| Crystal | Symmetry | Case | Functional | Remark | Result |
|---|---|---|---|---|---|
| Ti3S | Cmcm, no. 63 | - | r2SCAN | - | density 4.86 g/cm³; energy above competing phases -12 meV/atom; cohesive energy 5.15 eV/atom; states at Fermi level 0.64 per eV per atom |
| Nb2Fe3Co | P6_3/mmc, no. 194 | - | r2SCAN | - | largest atomic moment 2.62 μB; magnetisation 1.27 T; size of the spin polarisation at Fermi level 18 %; lead of parallel spins over the best other order 4 meV per magnetic atom |
| VMoAs2 | Pmc2_1, no. 26 | - | r2SCAN | - | net magnetic moment 0.0 μB/atom |
| ZnBeGe2N4 | Pmn2_1, no. 31 | - | HSE06 | - | volume 10 Å³/atom |
| Zr4NiZn | I422 | (100) surface, no spin | r2SCAN | - | surface energy 1.8 J/m2 |
| (001) Zr3ZnN surface | Cmcm, no. 63 | - | LDA | - | surface energy 2.1 J/m2 |
| LiSr2NiN2 | P4_2/mnm, no. 136 | - | r2SCAN | - | volume 18 Å³/atom |
| (0001) KGeIO6 surface | P312, no. 149 | - | r2SCAN | may be polar | surface energy 1.2 J/m2 |